Computed values

a-SiO₂, surface OH number density = 4.1 per nm², etch step (*O)SiF3 + HF(g) → *OH + SiF4(g) (HF breaking the last Si-O back bond; once the site has reacted with 2 HF), four-coordinate silicon site, initial bond distances 1.57, 1.57 and 1.57 Å to fluorine and 1.59 Å to oxygen, 1.45 nm² cell; transition-state theory on rev-vdW-DF2//r²SCAN+rVV10 (remark: r2SCAN+rVV10 missed its lab check on barriers; one patch of a glass that a learned potential made; one site of one small amorphous model; the surface is metastable, as it has a lower form); log10 r (r in s⁻¹ per free site) from the gas phase at 1 Torr, 250 °C: -4.1; log10 r (r in s⁻¹ per free site) from the gas phase at 1 Torr, 600 °C: -1.6; common logarithm of the elementary-step rate constant in s⁻¹ at 25 °C, referenced to the adsorbed state: -10.4; common logarithm of the elementary-step rate constant in s⁻¹ at 250 °C, referenced to the adsorbed state: -0.7; common logarithm of the elementary-step rate constant in s⁻¹ at 600 °C, referenced to the adsorbed state: 4.5
(001)-oriented Si with an otherwise Cl-saturated 2×1 surface reconstruction, reaction SiH3Cl(g) → SiH3* + Cl* (dissociative adsorption) at the two atoms of one dimer (bare Si and bare Si), 2.36 nm² surface cell; transition-state theory on r²SCAN+rVV10 (remark: this method missed its lab check on barriers); log10 of the barrier-crossing rate in s⁻¹ per vacant site from the gas phase at 400 °C and 1 Torr: 4.6; log10 of the barrier-crossing rate in s⁻¹ per vacant site from the gas phase at 600 °C and 1 Torr: 4.1; log10 of the barrier-crossing rate in s⁻¹ per vacant site from the gas phase at 800 °C and 1 Torr: 3.7; log10 of the barrier-crossing rate in s⁻¹ per vacant site from the gas phase at 1000 °C and 1 Torr: 3.5; decadic logarithm of the unimolecular rate constant (s⁻¹) for reaction of the adsorbed complex at 400 °C: 10.7; decadic logarithm of the unimolecular rate constant (s⁻¹) for reaction of the adsorbed complex at 600 °C: 11.0